compound  space group  system  functional  result
ZnCdCl4  C2/m, no. 12  two-dimensional structure, layer count 1  PBE+D3(BJ)  cleavage energy Ecl 0.19 J/m^2
K6Si2O7  P21/c, no. 14  neutral vacant K site (site 2 of 3), 30-atom supercell  DFT-PBE  total magnetic moment per cell 1 μB; max. atomic spin moment ms 0.117 μB